- Na5GdMo4O16 (space group I41/a, no. 88): DFT-r2SCAN (remark: the magnetic order is undecided) magnetic moment per atom 0.27 μB/atom
- SrCa2YNi8 (space group R3m, no. 160): DFT-r2SCAN (remark: the magnetic order is undecided) maximum local magnetic moment 0.23 μ_B, μ_0M_s 0.08 T, magnitude of the spin polarization at the Fermi level 27 %, lowest energy among non-FM spin configurations, referenced to FM 2 meV per magnetic atom
- Ba3GeO5 (space group P4/ncc, no. 130): DFT-r2SCAN density 5.96 g cm⁻³, signed distance to the hull of all other phases (positive above) -12 meV/atom, cohesive energy per atom 5.43 eV per atom [expt.: Ba3GeO5 (tetragonal): density = 5.79 g/cm³]
- B-doped diamond (C) with a dopant concentration of 10^19.7 cm⁻³, annealed at 700 °C after growth at 1700 °C and a hydrogen pressure of 10^−1 bar: HSE (25% exact exchange, 33% in cubic BN) defect energies in mass action (remark: hydrogen from H2 or its compound with the anion, whichever gives it the lower chemical potential; in holes, at the solubility limit) log10 of the doping limit per cubic centimeter 18.43
- InSn2TaO8 (space group C2/c, no. 15): DFT-r2SCAN hydrogenic donor binding energy 17.28 meV, effective donor Bohr radius aD 23.0 angstrom, effective static dielectric constant seen by a point charge 18.1
- ZrIr2Si2 (space group Pbcm, no. 57): DFT-r2SCAN formation enthalpy -0.92 eV per atom
- LiPtGa2 (space group Fm-3m, no. 225): DFT-PBE density 9.63 g cm⁻³, signed distance to the hull of all other phases (positive above) -52 meV/atom, cohesive energy per atom 3.71 eV per atom, Fermi-level density of states 0.23 per eV per atom
- PbScF7 (space group Imma, no. 74): DFT-HSE06 calculated E_gap 5.70 eV
- Ti3Ta2Ag2C3 (space group R3m, no. 160): DFT-r2SCAN magnetic moment per atom 0.00 μB/atom
- PbSn2O6 (space group P42/mnm, no. 136): DFT-HSE06 calculated minimum direct band gap 1.77 eV
- LiGe2N3 (space group Cmc21): DFT-r2SCAN density 4.88 g cm⁻³, cohesive energy per atom 4.33 eV per atom
- ZnInAlSe4 (space group I-4, no. 82): DFT-HSE06 calculated minimum direct band gap 2.35 eV
- Ce2N2Te (space group I4/mmm, no. 139): DFT-HSE06 calculated E_gap 1.48 eV
- Li2O (space group Fm-3m, no. 225): DFT-r2SCAN density 2.08 g cm⁻³, signed distance to the hull of all other phases (positive above) -734 meV/atom, cohesive energy per atom 3.98 eV per atom [expt.: density = 2013 kg/m³ (298 K), cohesive energy = 4.01 eV per atom (heats of formation)]
- Ga4As3Sb strained by −1% and capped with Ga3InPAs3, anion layer first: DFT-PBEsol magnitude of the barrier-layer strain εb 0.0562 %
- GaAs with 1.3×10¹⁴ cm⁻³ Cd at +0.315% strain: effective-mass theory with HSE06 parameters and dopant level Eb 26.6 meV, root mean square (RMS) radius 3.68 nm